The band of the antisymmetric Mo-Cl stretch of Cl bonded to Co and Mo (one mode per cell) at the reacting site after the step MoOCl4 → MoOCl3* + Cl* on bare Co(0001) surface (supercell cross-section 0.8 nm²) was studied in DFT (PBEsol) (remark: the product may have lower forms), where its mean internuclear distance r of the bonds taking part in the stretch equals 2.352 angstrom.
Within r²SCAN+rVV10, the band of the O-H stretch of hydrogen-bonded OH bonded to two Zr (the lower in wavenumber of 2 such; one mode per cell) at the reacting site after the step O-H* + SiMe3(NMe2) → O-SiMe3* + HNMe2 on hydroxylated monoclinic ZrO2(001), with 7.5 bridging OH per nm² (1.1 nm² cell) (remark: the product may have lower forms) is found to have a mean internuclear distance r of the bonds taking part in the stretch of 0.984 angstrom, a Cartesian spring constant between the bonded atoms along the internuclear axis of 39.1 eV/Å² and a HB length (H...O) of 1.86 angstrom.